Simulation summary

Crystal  Space group  Functional  Result
MgN₆  Fddd  PBEsol  static dielectric constant 4.1
SrPtGaSn₂  Fmm2  r2SCAN  density of states within about 0.4 eV of the Fermi level 0.326 states/eV per atom; highest zone-centre vibration of the computed cell 214.1 cm⁻¹
InAlPSb  P2₁/m  PBEsol  volume 22.1 Å³/atom
TaNb3CN  Imm2  PBEsol  bulk modulus 221 GPa